Calculated properties

silicon-I, Pt on a lattice site (Pt_Si), spin-1/2 center with charge -1 and roughly C1 symmetry
functional: DFT-HSE06
remark: not the lowest state that a search found; the ground state is unsure
total platinum spin population: 0.24 electrons
total silicon spin population: 0.76 electrons

monoclinic IGZO [P2/m, No. 10], vacancy–Al complex (v_In–Al_Zn), Ga and Zn ordered in rows, charge -1, spin 1/2, on the In site with 6 O at a mean 2.19 Å, about Cs symmetry, nucleus: Ga with 5 O at 1.87 to 2.17 Å, 3.7 Å from the atom with the most spin, mean of 2 alike
functional: r2SCAN on HSE06 geometries
remark: the isotropic part lacks core polarization; in a test radical the isotropic part was over 25% off the all-electron value
Fermi contact term for ⁶⁹Ga: -6.37 MHz
⁶⁹Ga anisotropic hyperfine parameter b (A∥ = a + 2b): 0.33 MHz

amorphous SiO2 with 4.1 Si-CH3 groups/nm², C atom (in a molecule with no bond to the surface; bonded to 3 H and S) of intact adsorbed MeSO3H, coverage 0.69 × 10¹⁴ cm⁻²
functional: r2SCAN ΔSCF on r2SCAN+rVV10 geometries
remark: not checked against measurements; one small patch, and a learned potential made the glass
C 1s core-level shift relative to C bonded to 3 H and S in gas-phase MeSO3H: -1.95 eV
initial-state part of the C 1s shift (relative to C bonded to 3 H and S in gaseous MeSO3H): -0.85 eV
final-state (screening) part of the C 1s shift (relative to C bonded to 3 H and S in gaseous MeSO3H): -1.10 eV

the reaction SiHCl3* → SiCl3* + H* on Mo(111)
functional: r2SCAN+rVV10//rev-vdW-DF2
remark: the same calculation in rev-vdW-DF2 missed its lab check; it probably has a faster way to split; the saddle is mainly another motion than the bond's breaking; further bonds break past the saddle
transition-state energy relative to the adsorbed reactant: 0.02 eV
apparent activation barrier, referenced to the gas-phase reactant: -0.81 eV

clean (-111) surface of monoclinic HfO2, one impact of a neutral 15 eV Ar atom, perpendicular impact on a slab at 0 K, lateral offsets of 0.80 Å from O lying 1.2 Å below the uppermost host atom and 1.59 Å from Hf lying 1.2 Å below it, depth negative above that atom
functional: r2SCAN molecular dynamics
remark: one trajectory, not a mean
projectile depth d(t = 1.3 fs): -2.94 Å
projectile depth d(t = 8.9 fs): -2.29 Å
projectile depth d(t = 16.6 fs): -1.64 Å
projectile depth d(t = 24.3 fs): -0.99 Å
projectile depth d(t = 32.9 fs): -0.36 Å
projectile depth d(t = 41.6 fs): 0.04 Å

non-crystalline Si3N4 with 4.3 surface NH2 and 4.3 surface NH per square nanometer, reaction N-H* + benzaldehyde → N-(benzaldehyde·H)*, in-plane cell area 1.16 nm², pressure of the gas 10 Pa
functional: transition-state theory on HSE06-D3(BJ)//r2SCAN+rVV10
remark: r2SCAN+rVV10 missed its lab check on sticking probabilities; its edge-sharing tetrahedra may be unusually reactive; one patch of a glass that a learned potential made; the slab has a lower form
Arrhenius activation energy of the surface reaction starting from the adsorbed state at 250 °C: 0.91 eV
log10 k_fwd (k_fwd in s⁻¹, adsorbed reactant) at 250 °C: 1.2
log10 of the rate constant of the reverse reaction in s⁻¹ at 250 °C: 0.4
log₁₀ of the forward reaction rate per surface site (s⁻¹) at 250 °C, back reaction ignored: -4.3

hydrogenated a-SiCN containing 39 atom % H (Si36N22C28H54 supercell), reaction Si-C + CH3OH → Si-OCH3 + H-C of one molecule with one Si-C bond, site selected as typical, Si–C distance 1.9 Å, first shell of 1 N and 3 C for the attacked Si, 1 H and 3 Si for the leaving C, Si–C–neighbor angles 104°, 110°, 121°
functional: r2SCAN on r2SCAN+rVV10 geometries
remark: barely checked against measurements; the glass is a bond-switching model; probably about 0.2 eV too low, to judge by coupled cluster on molecules
energy of the transition state with respect to the separated reactants (free molecule and glass): 3.03 eV
barrier height from the molecule's lowest-energy configuration adjacent to the bond: 3.24 eV

AlMe2Cl adsorbed on bare monoclinic ZrO2(-111), intact molecule, surface coverage 0.75 nm^-2
functional: r2SCAN+rVV10
net atoms-in-molecules (Bader) charge on the adsorbate: 0.10 e
adsorption-induced change in vacuum level, ΔE_vac: 0.20 eV

the reaction cyclo[C(CH2CH3)CH2CH2CHCH]* → EtCpH* + H* on Ru(10-15), EtCpH: 1-ethylcyclopentadiene
functional: r2SCAN+rVV10//rev-vdW-DF2
remark: the same calculation in rev-vdW-DF2 missed its lab check
transition-state energy relative to the adsorbed reactant: 0.20 eV

clean Ru(0001) slab relative to AlN(0001) with NH3 on one quarter of the topmost Al atoms and NH2 on all the others, initial uptake of tricarbonyl(trimethylenemethane)ruthenium after the inhibitor aniline (100 Pa; a full layer wherever it stays), precursor partial pressure 10 Pa
functional: transition-state theory on optB88-vdW//r2SCAN+rVV10 (no better than guessing on published processes)
remark: r2SCAN+rVV10 missed its lab check on sticking probabilities; first steps on ideal surfaces, not a film's selectivity; this approach missed its lab check on selectivity; uptake on AlN may be too low; uptake on Ru(0001) may be too high
base-10 logarithm of the uptake rate on Ru(0001) relative to AlN at 150 °C: 16.9
base-10 logarithm of the uptake rate on Ru(0001) relative to AlN at 250 °C: 14.4
base-10 logarithm of the uptake rate on Ru(0001) relative to AlN at 350 °C: 12.6